With r2SCAN+rVV10, we obtain for C8H3BrS3 (space group P21/c) an electron effective mass of 3.40 m0.
With r2SCAN+rVV10, we obtain for Cd3(C4O4)2(OH)2 (space group C2/m) an electron effective mass of 0.60 m0.